crystal & symmetry & functional & remark & result \\
\hline
Ni4GaGe3 (nickel gallium germanide) & Cm, #8 & r²SCAN & - & Ge 4s electron count per atom (filled states) 1.5; band center ε_4s − E_F of occupied Ge states -9.21 eV; Ge 4p electron count per atom (filled states) 2.8; band center ε_4p − E_F of occupied Ge states -4.24 eV \\
TlIBr3 & P-1 & r2SCAN+rVV10 & - & Tl 6s electron count per atom (filled states) 2.0; VBM-referenced center of mass of the occupied Tl 6s partial DOS -3.54 eV; Tl 6p electron count per atom (filled states) 0.8; I 5p electron count per atom (filled states) 4.4; VBM-referenced center of mass of the occupied I 5p partial DOS -3.32 eV; Br 4p electron count per atom (filled states) 5.3 \\
La-Ni-Cu compound LaNi2Cu3 & P6/mmm, #191 & r²SCAN & - & Cu 3d electron count per atom (filled states) 9.7; band center ε_3d − E_F of occupied Cu states -3.26 eV \\
Mg2RhIrO8 (magnesium rhodium iridium oxide) & Cmmm, #65 & r²SCAN & - & minimum Ir–O interatomic distance 1.82 Å; minimum Rh–O interatomic distance 1.85 Å; minimum Mg–O interatomic distance 2.03 Å \\
C13H12Cl2FeN3O3 & P-1 & r2SCAN+rVV10 & - & theoretical band gap 1.57 eV \\
Ti-Co-Al compound Ti5Co4Al & P4/mmm, #123 & r²SCAN & - & minimum Ti–Co interatomic distance 2.58 Å; minimum Ti–Al interatomic distance 2.77 Å \\
BaAg2AsS4 & I222 & r2SCAN+rVV10 & elastically unstable & stiffness matrix element C44 -1.8 GPa; stiffness matrix element C55 7.1 GPa; stiffness matrix element C66 10.0 GPa \\
Y-Au-Ga compound YAu3Ga2 & C2/m, #12 & r²SCAN & - & K_0 107 GPa \\